First-principles data

Calculations on trimethylindium adsorbed on a full inhibitor layer of (dimethylamino)trimethylsilane (bound by SiMe3(NMe2) + H* → SiC3H9* + C2H7N; 2.8 per nm²) on amorphous SiO2 with 4.1 OH/nm² (1.45 nm² slab cell, gas phase at 10 Pa) with transition-state theory on rev-vdW-DF2//r2SCAN+rVV10 (remark: not checked against measurements; one patch of a glass that a learned potential made; the slab has a lower form; with estimated vibrations) yield a log10 of the equilibrium fractional coverage of the molecular (non-dissociated) precursor state at 250 °C, ignoring its reactions of -9.0.